First-principles data

Formula, Space group, Case, Theory, Remark, CBM depth below vacuum [eV]
LaY3Se6 (1 0 0), P2_1/m, "terminated by Se over Y, from the bulk band edges", r2SCAN+rVV10, -, 4.06
Hf2Pt2InSb (1 0 1), I-42d, "terminated by Pt over HfSb, from the bulk band edges", HSE06 hybrid DFT, -, 3.36
Tb(HCO2)3 (11-20), R3m, "terminated by O over H, C and O, from the bulk band edges", r2SCAN meta-GGA, 4f levels left out, 2.15
LuTaO4 (1 1 2), I4_1/a, "terminated by O over 2 O, O and Lu2Ta2, from the bulk band edges", r2SCAN meta-GGA, -, 2.42
CaBi2PdO6, R3, "(01-12) surface, ending in O over O and 2 Bi, from the bulk band edges", HSE06 hybrid DFT, -, 3.07
BaMoOF4 (0 0 1), Pbcm, "terminated by O over F, from the bulk band edges", HSE06 hybrid DFT, -, 4.58
Yb2MgS4, Fd-3m, "(111) surface, ending in half a plane of Yb over Mg, from the bulk band edges", r2SCAN meta-GGA, -, 4.92
AgInCr4Se8 (1 0 0), F-43m, "terminated by a half-occupied layer of Ag over 2 Se, from the bulk band edges", HSE06 hybrid DFT, -, 5.00
Ga2Ge2O7, P21/c, "(001) surface, ending in half a plane of O over O, from the bulk band edges", HSE06 hybrid DFT, -, 5.35
SrGe7P12 (11-20), R-3, "terminated by Ge over P, from the bulk band edges", r2SCAN meta-GGA, -, 3.69
chalcopyrite AgGaS2, I-42d, "(110) surface, ending in S over AgGa, from the bulk band edges", HSE06 hybrid DFT, -, 4.29
AgFeV2O7 (1 0 0), P-1, "terminated by O over O and AgFe, from the bulk band edges", HSE06 hybrid DFT, -, 4.99